First-principles data

Crystal  Space group  System  Theory  Remark  N↑ − N↓ in the atom's Voronoi cell [electrons]
diamond cubic Si  #227  (Fe_i–In_Si) defect complex, charge +1, spin 2, about Cs symmetry, nucleus: In with 4 Si at 2.50 to 2.65 Å and 1 Fe at 2.77 Å, part of the defect, 2.77 Å from the atom with the most spin  DD-PBE0 on HSE06 geometries  -  0.090
4H-SiC  -  (H_i–Al_Si) defect complex, 4H polytype, charge -1, spin 1/2, on the quasi-cubic site of Si, about Cs symmetry, nucleus: Si with 4 C at 1.85 to 1.90 Å, 3.89 Å from the atom with the most spin, mean of 2 alike  PBEsol on HSE06 geometries  this charge is never the stable one  0.022